Simulation summary

V_O + 2 H near the a-Al2O3/a-SiO2 interface, 2.1 angstroms inside the Al2O3 (amorphous) from interface 1; HSE06 (remark: one site in one model; this method missed its lab check); (+2/0) charge transition level above the a-Al2O3 VBM: 3.14 eV